DFT results

r2SCAN+rVV10 with HSE06 band edges predicts that Fm-3m SnTe(100) on 6H SiC(10-10) has a valence-band edge of SnTe above that of SiC of 2.08 eV and a conduction-band edge of SnTe above that of SiC of -0.578 eV.
r2SCAN+rVV10 with HSE06 band edges predicts that Fm-3m CaSe(100) on F-43m SiC(110) has a valence-band edge of CaSe above that of SiC of 0.129 eV and a conduction-band edge of CaSe above that of SiC of 0.752 eV.
r2SCAN+rVV10 with HSE06 band edges predicts that C2/m Ga2O3(100) on I-42d CdSnAs2(100) has a valence-band edge of Ga₂O₃ above that of CdSnAs₂ of -2.52 eV and a conduction-band edge of Ga₂O₃ above that of CdSnAs₂ of 1.36 eV.
r2SCAN+rVV10 with HSE06 band edges gives tetragonal AgAuF₄(112) on top of InSe(0001) [P6₃/mmc] a valence-band edge of AgAuF₄ above that of InSe of -1.69 eV and a conduction-band edge of AgAuF₄ above that of InSe of -0.508 eV.
r2SCAN+rVV10 with HSE06 band edges gives P4/nmm PrSF(001) on P4/nmm LaSF(001), fit 2 (remark: 4f levels left out) a valence-band edge of PrSF above that of LaSF of 0.240 eV and a conduction-band edge of PrSF above that of LaSF of -0.0363 eV.
r2SCAN+rVV10 with HSE06 band edges predicts that chalcopyrite MgGeP₂(100) on top of tetragonal Sr₂TiO₄(001) has a valence-band edge of MgGeP₂ above that of Sr₂TiO₄ of 3.13 eV and a conduction-band edge of MgGeP₂ above that of Sr₂TiO₄ of 1.68 eV.
r2SCAN+rVV10 with HSE06 band edges gives B3 BeTe(110) on top of tetragonal BaTiO₃(100), coincidence cell 4 a valence-band edge of BeTe above that of BaTiO₃ of 3.11 eV and a conduction-band edge of BeTe above that of BaTiO₃ of 2.21 eV.
r2SCAN+rVV10 with HSE06 band edges predicts that R-3c Ga2O3(10-11) on F-43m BeS(100), fit 2 has a valence-band edge of Ga₂O₃ above that of BeS of -2.90 eV and a conduction-band edge of Ga₂O₃ above that of BeS of -2.34 eV.